Computed values

[GFN1-xTB (tight binding)] tetragonal Ga4AlNAs4 [I-4m2]: Hill shear modulus = 29.99 GPa, E_Hill = 77.83 GPa, elastic tensor component C11 = 117.5 GPa, elastic tensor component C12 = 31.99 GPa, elastic tensor component C13 = 48.01 GPa, elastic tensor component C33 = 87.71 GPa
[PET-OMAD-S (machine-learned potential)] monoclinic GeSiN2O [P2_1]: atomic volume = 13 Å3/atom